* carbon in R3̄m, free-standing 2D crystal, layer count 1: LDA energy of cleavage 0.15 J m-2
* AsCe₂N in R3̄m: PBEsol volume 19.8 Å³ per atom